Simulation summary

| Crystal | Symmetry | Case | Method | Calculated energy gap E_g of the underlying band structure [eV] |
|---|---|---|---|---|
| Ca₂HfGeO₆ | P2₁/c | temperature: 300, carriers: electrons, doping: 19 | r2SCAN's bands with HSE06's correction to the gap (without spin-orbit coupling) | 6.28 |